NaGe28MoTe6Se24 (P1), element: Mo by r²SCAN => mean Mo 3d5/2 core-level shift due to screening 0.39 eV